Simulation summary

## InSb3S6 in R3m
r2SCAN+rVV10 results
bulk modulus B0: 38 GPa

## CaPdGa (210) surface in No. 62
r2SCAN meta-GGA results
surface energy σ: 0.99 J m-2

## CdSb2F8 in No. 12
HSE06 hybrid DFT results
electron complexity factor (HSE06): 3.7
HSE06 electron effective mass along the lightest direction: 0.664 m0
HSE06 electron effective mass along the heaviest direction: 11.41 m0
minimum vertical separation between the two lowest conduction bands near the CBM (HSE06): 1.04 eV
assured electron complexity factor (HSE06): 3.7
assured m*_DOS,e (HSE06): 3.00 m0

## Cu2CoSiO5 in C2/c
r2SCAN+U results
maximum atomic magnetic moment μ_max: 2.98 μ_B
volume magnetization μ0M: 0.00 T
energy by which FM order is favored over the best competing order: -35 meV per magnetic atom

## K2LiVO4 in No. 12
r2SCAN meta-GGA results
magnetic moment: 0.00 μB per atom

## 1T-TiSe2 in P-3m1
rev-vdW-DF2 results
ΔHf: -1.15 eV/atom

## Li2VF4 in No. 74
r2SCAN+U results
bulk modulus B0: 63 GPa

## Cu8Ga in No. 139
r2SCAN with the coupling to phonons results
electronic specific heat coefficient γ calculated with r2SCAN: 7.33 mJ/(mol K²)

## wakefieldite (yttrium vanadate)
r2SCAN meta-GGA results
magnetic moment: 0.00 μB per atom

## In2(CN2)3 in R-3c, (02-21) surface
r2SCAN meta-GGA results
surface energy σ: 0.63 J m-2

## ScRuB2 in No. 62
r2SCAN meta-GGA results
magnetic moment: 0.00 μB per atom

## tetragonal TlInTe2 in I4/mcm
HSE06 with spin-orbit coupling where it matters, at 300 K results
electron density-of-states effective mass (HSE06): 0.88 m0